DFT results

Within r²SCAN, cubic Ru (space group Fm-3m) (under [210] uniaxial tensile stress) (remark: past the first instability in r2SCAN) is found to have a relative change in volume ΔV/V0 under 20% tensile strain of 8.0 %.
Within optB88-vdW//rev-vdW-DF2, the decomposition of adsorbed cyclo[C(CO)CHCHCHCH] to adsorbed cyclo[CCHCHCHCH] and adsorbed CO on Rh(100) (remark: not checked against measurements) is found to have a ΔE_rxn (species adsorbed separately) of -0.14 eV.
Within PBEsol on HSE06 geometries, the complex formed by lithium replacing magnesium and nitrogen replacing oxygen (LiMg–NO) in rocksalt MgO (charge 0, spin 1, about C2v symmetry, nucleus: Li with 5 O at 1.96 to 2.16 Å and 1 N at 2.28 Å, part of the defect, 2.28 Å from the atom with the most spin) is found to have an isotropic HFCC of ⁷Li of -0.36 MHz, an anisotropic ⁷Li hyperfine constant b (A∥ = a + 2b) of 2.01 MHz, an e²qQ/h for ⁷Li of 0.01 MHz and a net unpaired spin inside the atomic Voronoi polyhedron of 0.016 electrons.
an added Mo atom in a-TeO2 (net charge +2, Fermi energy at midgap, cell average over ground-state sites) was studied in r²SCAN (remark: not checked against measurements; a learned potential made the glass), where its dissolution energy relative to bulk Mo equals -1.27 eV and its solution energy referenced to the isolated Mo atom equals -6.88 eV.
Ag₁ on 1.5% biaxially strained (tensile) monolayer MoS2 was studied in rev-vdW-DF2 (remark: the same calculation in r2SCAN+rVV10 missed its lab check on barriers), where its activation energy for adatom hopping along the easiest direction equals 0.059 eV.
Within DD-PBE0 on HSE06 geometries, the complex formed by gold at a substitutional site and gallium at a substitutional site (AuSi–GaSi) in c-Si (charge -1, spin 1/2, about Cs symmetry, nucleus: Ga with 3 Si at 2.39 Å and 1 Au at 2.65 Å, part of the defect, 3.89 Å from the atom with the most spin) (remark: the isotropic part lacks core polarization) is found to have a Fermi contact term for ⁶⁹Ga of -20.3 MHz and a dipolar hyperfine coupling T(⁶⁹Ga) (A∥ = A_iso + 2T) of -2.99 MHz.
Be-doped rock-salt MgO (6 Be replacing Mg in 16 formula units) (one SQS realization, zero-stress geometry, s.g. P1) was studied in r2SCAN+rVV10 (remark: not checked against measurements; the rock-salt cell is probably only metastable; the rock-salt cell is far from its ideal form), where its maximum displacement d_max of O from its ideal site equals 1.06 Å.
An I atom (bonded to Si, and to Si of the surface) of intact adsorbed SiI4 on clean (010) face of orthorhombic NiSi (Pnma, shortest axis b) (coverage = 0.89/nm2) was studied in PBEsol ΔSCF on r2SCAN+rVV10 geometries (remark: its lab check passed, but had no case like this; the thin slab distorts; the surface is metastable, as it has a lower form; partly dissociated, with a bond stretched by over 18%; at best metastable, as a reacted form is lower), where its binding energy of the I 3d5/2 photoemission line (zero at the Fermi level, calibrated using one measured line) equals 619.84 eV.